compound, symmetry, system, theory, calculated band gap E_g [eV]
rhombohedral HfTaTi₃Ir, No. 160, -, HISS, 0.00
orthorhombic Mg₃SSe₂, No. 71, "+2% equibiaxial strain in (001), other strain components zero", r2SCAN+rVV10, 2.60
Al2S2ClBr, Cm, -, HSE06+D3, 4.48
hexagonal LiBaAs, No. 187, -, HSE06 hybrid DFT, 1.28